We ran HSE06@PBE on a nanosheet of In2SbI [P63mc, hexagonal] (1-layer-thick film) (remark: doubtful) and found that its VBM depth below vacuum is 5.0 eV.
When a nanosheet of BiSb3Se4Te2 [Pm, monoclinic] (2-layer stack) is calculated with PBE+D3(BJ), the VBM depth below vacuum is 5.2 eV.
When Cd2PI(11-20) [P3m1, trigonal] (8.7 Å thick film) is calculated with DFT (PBEsol), the VBM depth below vacuum is 5.3 eV.
When a nanosheet of InGaSSe [P3m1, trigonal] (2-layer stack) is calculated with HSE06@PBE (remark: doubtful), the VBM depth below vacuum is 6.3 eV.
We ran r2SCAN+D3(BJ) on a nanosheet of ThTe2I2 [C2/m, monoclinic] (1-layer-thick film) and found that its VBM depth below vacuum is 5.7 eV.
We ran DFT (PBEsol) on the (100) surface of Zn5S3SeTe [Imm2] (5.9 Å film) and found that its VBM depth below vacuum is 5.1 eV.
We ran PBE+D3(BJ) on a nanosheet of Bi4Sb2Te9 [C2/m, monoclinic] (1-layer-thick film) and found that its VBM depth below vacuum is 5.1 eV.
When Mg2CdZnS4(11-20) [P3m1, trigonal] (8.1 Å thick film) is calculated with DFT (PBE), the VBM depth below vacuum is 6.3 eV.
We ran DFT-LDA on a nanosheet of PbSnO2 [P4mm, tetragonal] (2-layer stack) (remark: doubtful) and found that its VBM depth below vacuum is 3.3 eV.
When the (100) surface of In2AlP3 [Imm2] (8.1 Å film) is calculated with PBE+D3(BJ), the VBM depth below vacuum is 5.3 eV.
When SrMgSe2(110) [P4/mmm, tetragonal] (5.9 Å thick film) is calculated with DFT (PBEsol), the VBM depth below vacuum is 4.8 eV.
We ran AM05 on the (010) surface of alumotantite (AlTaO4) (16.9 Å thick film) and found that its VBM depth below vacuum is 6.9 eV.
We ran DFT (PBEsol) on a slab cut parallel to the (10-10) plane of GaN (≈11 Å thick, Ga → In substitution at the outermost Ga sites) and found that its VBM depth below vacuum is 4.9 eV.
When MgZr2O5(001) [Cmcm, orthorhombic] (15.6 Å thick film) is calculated with DFT (PBE), the VBM depth below vacuum is 5.4 eV.
When Bi2O2Se (I4/mmm) is measured, the ionisation energy is 5.1 eV (n-type, valence band level). We ran DFT (PBE) on the (100) surface of Bi2O2Se [I4/mmm] (7.7 Å film) and found that its VBM depth below vacuum is 5.0 eV.
We ran DFT (PBEsol) on NaTaO3(11-20) [R3c, rhombohedral] (11.0 Å thick film) and found that its VBM depth below vacuum is 6.5 eV.
We ran HSE06@PBE on Ge2N2O(010) [Cmc21, orthorhombic] (8.8 Å thick film) and found that its VBM depth below vacuum is 7.5 eV.
When a nanosheet of SiSSe [P3m1, trigonal] (1-layer-thick film) is calculated with r2SCAN+rVV10 (remark: doubtful), the VBM depth below vacuum is 5.9 eV.
We ran HSE06@PBE on Na3YCl6(11-20) [R-3, rhombohedral] (10.5 Å thick film) and found that its VBM depth below vacuum is 8.0 eV.
When CaAgP(10-10) [P-62m, hexagonal] (12.2 Å thick film) is calculated with DFT (PBE), the VBM depth below vacuum is 2.6 eV.
When a slab cut parallel to the (010) plane of Cd2SnO4 (≈10 Å thick, Cd → Ge substitution at the outermost Cd sites) is calculated with HSE06@PBE, the VBM depth below vacuum is 6.8 eV.
We ran PBE+D3(BJ) on a nanosheet of Hf3ZrSSe7 [Cm, monoclinic] (2-layer stack) and found that its VBM depth below vacuum is 5.5 eV.
As measured, the (110) surface of InSb (F-43m) has an ionisation energy of 4.77 eV (single crystal, (110) face, 300 K, p-type, 5e14 cm-3, photoelectric emission). When InSb-I(110) (11.7 Å thick film) is calculated with DFT (PBE), the VBM depth below vacuum is 4.5 eV.
When monoclinic Li2CO3(001) (11.5 Å thick film) is calculated with PBE0@PBE, the VBM depth below vacuum is 7.9 eV.